With r2SCAN, we obtain for LaInHgSe₃ in No. 63 a volume of 29.9 Å³ per atom.